Simulation summary

DD-PBE0 on HSE06 geometries predicts that N<sub>Ga</sub> in wurtzite GaN (charge +3, spin 1/2, about Cs symmetry, nucleus: Ga with 4 N at 1.94 to 1.96 Å, 4.73 Å from the atom with the most spin, mean of 2 alike) (remark: the isotropic part lacks core polarization) has a ⁶⁹Ga isotropic hyperfine coupling of 2.06 MHz and an axial hyperfine coupling constant b of ⁶⁹Ga (with A∥ = a + 2b) of 2.39 MHz. DFT (LDA) predicts that tetragonal (P42/nmc) HfO2 with Gd on 12.5% of the cation sites and Nb on 12.5% of the cation sites (stress-free, one quasi-random Hf24Gd4Nb4O64 cell) (remark: the same calculation in r2SCAN+rVV10 missed its lab check; the tetragonal cell is distorted, and is tetragonal only on average) has an orientationally averaged static dielectric constant, clamped cell of 35.3, a minimum principal value of the static relative permittivity tensor at fixed strain of 24.4, a median principal value of the static relative permittivity tensor, constant strain of 37.8 and a maximum principal static dielectric constant, strain-clamped of 43.8. r2SCAN ΔSCF predicts that a metal with a share of the trapped electrons at an O vacancy holding one H (charge -1; with two electrons trapped on metals) in amorphous In-Ga-Zn-O (In:Ga:Zn = 2:1:2) (remark: not checked against measurements; a learned potential made the glass; without the cell's charged background, about 0.2 eV higher per unit of positive charge; most sites may ionize in a larger cell; some sites aren't minima in HSE06; some sites include a lasting rearrangement of the glass; most sites are probably less stable than at charge +1) has an average Ga 2p binding energy shift for 5 sites occupied by Ga, with respect to the Ga average in the defect-free film of -0.50 eV, a minimum Ga 2p core-level binding-energy shift over 5 Ga sites (relative to the Ga mean in the defect-free film) of -0.64 eV and a highest Ga 2p core-level shift among 5 Ga sites, relative to the mean Ga 2p binding energy of the defect-free film of -0.39 eV. RPBE ΔSCF on r2SCAN+rVV10 geometries predicts that a C atom (in C2H5; bonded to 3 H and C) of the adsorbed product of the step ZnEt2 → ZnEt* + Et* on bare Rh(111) (coverage 1.01 per nm²) (remark: not checked against measurements; the product may have lower forms) has a C 1s CLS (reference: C bonded to 3 H and C in gas-phase Et2Zn, work function φ of the adsorbate-free surface added) of -1.58 eV. scalar-relativistic r2SCAN gives an isolated neutral Zr–Ta atom pair (lowest electronic state found, classical scattering by the repulsive part of the potential, Zr striking Ta at rest, by laboratory energy) (remark: not checked against measurements) a S<sub>n</sub> at 150 eV of 321 eV Å², a S<sub>n</sub> at 451 eV of 643 eV Å², a S<sub>n</sub> at 1504 eV of 1250 eV Å² and a S<sub>n</sub> at 4512 eV of 2080 eV Å². ωB97X-D3(BJ) gives an intermediate of the gas-phase ligand exchange Ir(C2H4)2Cp + AlCl3 → Ir(C2H4)2Cl + AlCpCl2 (singlet, with both the old and the new bonds) an Al–C distance (bond formed in the reaction) of 2.03 angstrom and a Mayer bond order of the new Al–C bond made by the reaction of 0.93. r2SCAN on r2SCAN+rVV10 geometries gives a Zr atom (in C12H34N4Zr; bonded to 4 N, and to O of the surface) of reacted Zr(NEtMe)4 (turned into C12H34N4Zr (with H2 from the slab, on O)) on OH-terminated α-cristobalite SiO<sub>2</sub>(101) bearing 4.9 single Si–OH groups per square nanometer (coverage 0.61 per nm²) (remark: other products may be lower) a Bader effective charge of zirconium in the ground state of 2.45 e, a Bader atomic charge q(Zr) in the core-hole final state, hole charge counted of 2.40 e and a change in adsorbate Bader electron population from the ground state to the core-hole state (overestimates electron transfer) of 0.21. r2SCAN+rVV10//rev-vdW-DF2 gives Me-amd adsorbed on Al-terminated θ-CuAl2(001) (Me-amd: N,N'-dimethylacetamidinate) (remark: the same calculation in rev-vdW-DF2 missed its lab check) a formation energy E<sub>f</sub> with respect to gaseous CH<sub>4</sub>, NH<sub>3</sub> and H<sub>2</sub> of 2.89 eV.